First-principles data

## GeSnSiC3 (P1, #1)
DFT-HSE06 results
remark: doubtful: it includes the strain energy of another functional's geometry
energy relative to the composition-weighted average of GeSi2C3 and GeSn2C3 in their Cm forms: 69.79 meV/atom

## Ge2SnSi3C6 (P1)
DFT-r2SCAN results
remark: doubtful: the cell and its end members may not have kept one structure
energy relative to the composition-weighted average of GeSi2C3 and GeSn2C3 in their Cm forms: 72.47 meV/atom